At the r2SCAN+rVV10 level, an unsupported (111) nanosheet comprising 4 cationic layers of orthorhombic Pca21-Hf0.5Zr0.5O2 (polar axis c, Hf and Zr in alternate planes, with 4 H2O taken up on each face and 1 × (H⁺ taken off on the positive face and H⁺ added on the negative face) per 45 Å² cell) (remark: not checked against measurements) shows an in-plane surface stress normal to the 7.14 Å lattice vector (positive = tensile) of 0.73 N/m.